Task: estimate the DFT (PBEsol) result for CrTa4NbC6 in P2/m.
Answer: heat of formation -0.5 eV/atom

Q: What does r2SCAN meta-GGA give for Hf4SSe3 in #5?
A: The heat of formation is -1.4 eV/atom.